Compound & Space group & Case & Theory & Binding energy (BE) of one additional He atom [eV] & ΔV on adding one He atom [Å^3] & Change in total magnetization of the cell upon insertion of one He atom [Bohr magnetons] \\
\hline
NbNaN2 & Pna21 & He at an interstitial site & r2SCAN & -0.64 & 4.7 & 0.00 \\
thortveitite (scandium disilicate) & C2/m & He at an interstitial site & r2SCAN & -0.80 & 2.1 & 0.00 \\